DFT results

3C-SiC, manganese-on-carbon substitution, charge +2, 3 unpaired electrons, Mn relaxed off the site, like an interstitial beside a vacancy by HSE06 hybrid DFT (remark: from a small supercell, whose images affect the defect strongly) → on-site force constant of Mn along the softest direction 15.0 eV/Å², Mn self-force constant in the principal direction of intermediate stiffness 24.7 eV/Å², on-site IFC of Mn (stiffest axis) 24.7 eV/Å²